Computed values

- SnGe4Si7 (space group Cm): SevenNet-0 (machine-learned potential) (remark: without LO-TO splitting) highest optical phonon frequency at Γ 394 cm^-1
- KNbS3 (space group #160): SevenNet-l3i5+D3(BJ) (machine-learned potential) (remark: without LO-TO splitting) highest optical phonon frequency at Γ 407 cm^-1
- NiPd (space group #221): r²SCAN (remark: without LO-TO splitting) highest optical phonon frequency at Γ 210 cm^-1
- ScPS4 (space group I-4): GGA-PBEsol (remark: without LO-TO splitting) highest optical phonon frequency at Γ 540 cm^-1
- CuIn4 (space group #139): PET-OMAD-S (machine-learned potential) (remark: without LO-TO splitting) highest optical phonon frequency at Γ 126 cm^-1
- ordered In0.5Al0.5N (space group #156), +2% axial strain in the [0001] direction: DFT-LDA (remark: without LO-TO splitting) highest optical phonon frequency at Γ 699 cm^-1
- TaCr3Si4 (space group #146): MACE-MPA-0 (machine-learned potential) (remark: without LO-TO splitting) highest optical phonon frequency at Γ 412 cm^-1
- Hg3GaN (space group #221): GGA-PBEsol (remark: without LO-TO splitting) highest optical phonon frequency at Γ 296 cm^-1
- Ga4PN3 (space group #215): GGA-PBE (remark: without LO-TO splitting) highest optical phonon frequency at Γ 534 cm^-1
- Pb2ZrRuO6 (space group #123): GGA-PBE (remark: without LO-TO splitting) highest optical phonon frequency at Γ 696 cm^-1
- In2Ga2Se3Te (space group P3m1): SevenNet-0+D3(BJ) (machine-learned potential) (remark: without LO-TO splitting) highest optical phonon frequency at Γ 247 cm^-1
- Pd5NiGe3 (space group #38): MACE-MPA-0 (machine-learned potential) (remark: without LO-TO splitting) highest optical phonon frequency at Γ 245 cm^-1
- Ti2Pt2S7Se (space group #8): PET-OMat-S (machine-learned potential) (remark: without LO-TO splitting) highest optical phonon frequency at Γ 407 cm^-1
- BaMgAs (space group #139): SevenNet-l3i5 (machine-learned potential) (remark: without LO-TO splitting) highest optical phonon frequency at Γ 294 cm^-1
- Rb2AgInCl6 double perovskite (space group #225): GGA-PBEsol (remark: without LO-TO splitting) highest optical phonon frequency at Γ 287 cm^-1
- InGa3Se2S2 (space group #156): optB88-vdW (remark: without LO-TO splitting) highest optical phonon frequency at Γ 317 cm^-1